Simulation summary

Task: estimate the DFT (r2SCAN) result for AlVO3 (R3c).
Answer: bulk modulus K 235 GPa

Q: What does DFT (r2SCAN) give for the (01-15) facet of SrCaTiGeO6 (R3)?
A: The E_surf is 1.2 J/m².

Task: estimate the r2SCAN+rVV10 result for NaLiLa6Co4Zn2B4 (P4mm) (remark: the magnetic order is undecided).
Answer: max. atomic moment 0.13 Bohr magnetons, μ_0M_s 0.01 T and unsigned degree of spin polarisation at EF 10 %

Q: What does DFT (r2SCAN) give for CsBaCaH3S (P4/nmm)?
A: The cell volume per atom is 25 Å³ per atom.

Q: What does r2SCAN+rVV10 give for BeGa2GeAs4 (I-4)?
A: The bulk modulus K is 77 GPa.

Q: What does r2SCAN+rVV10 give for DyScS3 (Pnma)?
A: The G-modulus is 41 GPa and the elastic modulus is 105 GPa.

Q: What does DFT (r2SCAN) give for FeNi6Si (P4/mmm)?
A: The bulk modulus K is 223 GPa.

Task: estimate the DFT (r2SCAN) result for the (001) facet of Ti6AlSnO (Pmn2_1).
Answer: E_surf 1.7 J/m²